DFT results

crystal & case & theory & remark & result \\
\hline
LaPb$_3$ (100) on a Ti (0001) substrate & - & r2SCAN+rVV10 & - & W$_{sep}$ 2.66 J/m2; d$_{min}$ (film–substrate) 2.84 Å; contact potential difference (CPD) -0.56 eV \\
Cu (001) on a brookite-structured TiO$_2$ (001) substrate & - & r2SCAN+rVV10 & this method failed a lab check: a work of adhesion's change between two substrates & W$_{sep}$ 1.13 J/m2; work of adhesion W$_{ad}$ (at most 2γ_metal) 1.13 J/m2; equilibrium contact angle 116 deg \\
SiC (110) [F$\bar{4}$3m] on an YScO$_3$ (100) substrate & - & r2SCAN+rVV10 & - & W$_{sep}$ 2.97 J/m2; d$_{min}$ (film–substrate) 1.69 Å; interfacial dipole shift 2.54 eV \\
Si(001)/NiSi$_2$(001) heterointerface with As atoms occupying Si sites & 1.69·10¹⁴ at./cm² & HSE06 hybrid DFT & the Fermi level reaches a band edge; an idealized interface; the same calculation in r2SCAN failed its lab check & n-type Schottky barrier height -0.04 eV; φ$_B$,p 1.19 eV \\